{"formula": "single rhodium adatom on the hydrogen-terminated (110) surface of silicon (one hydrogen atom per top-layer atom)", "case": "surface reaction allowed", "xc": "rev-vdW-DF2", "remark": "the same calculation in r2SCAN+rVV10 missed its lab check; it reacts with the surface, and a lower structure may well be missing", "adsorption energy relative to the isolated gas-phase atom (positive = exothermic) [eV]": 4.42}